{"compound": "Hf5GaSb3", "space_group": "P63/mcm", "method": "r2SCAN meta-GGA", "colour CIELAB (L*)": 79, "colour CIELAB (a*)": -1, "colour CIELAB (b*)": 8, "colour CIELAB (C*)": 8}